DFT results

| formula | system | theory | remark | result |
|---|---|---|---|---|
| amorphous SiO2 film with TaN(001) top and bottom electrodes and 4.0 × 10¹⁴ cm⁻² of extra oxygen | Ta atom (bonded to 1 O at 2.04 Å and 5 N at 2.07 to 2.31 Å; bonded to the added O; 2.1 Å into the electrode from the electrode's outer plane) at interstitial O (3.3 Å into the electrode from the electrode's outer plane) in a stack | r²SCAN ΔSCF | atoms' shifts narrowly missed their lab check; one small model of the interface; includes a wider rearrangement of the stack | Ta 4f XPS binding energy difference (solid vs. Fermi level minus gas-phase TaF5 vs. vacuum level) -11.75 eV; Ta 4f XPS peak shift on the binding-energy scale, measured from the mean position inside the defect-free electrode 0.06 eV |
| reaction Ta(N(CH3)2)5(NH2)* → Ta(HN(CH3)2)(N(CH3)2)4(NH)* on N-terminated ε-TaN(10-11) | - | rev-vdW-DF2 | this method puts whole depositions too far uphill | reaction energy with each species adsorbed separately -0.10 eV |
| ZnF2 (110) surface | reaction Zn* + 2 F* + Htfac(g) → Zn vacancy + ZnF(tfac)(g) + HF(g) (tfac = trifluoroacetylacetonate) at a top Zn atom (originally bonded to 5 F), in-plane supercell area: 1.65 nm2 | ωB97M-V//r²SCAN+rVV10 | r2SCAN+rVV10 missed its lab check on which materials etch | overall reaction energy per atom removed 3.31 eV |
| CHNH2* → CNH2* + H* on the Mo/Si-terminated (110) surface of tetragonal MoSi2 | - | rev-vdW-DF2 | not checked against measurements | reaction energy with each species adsorbed separately -0.29 eV |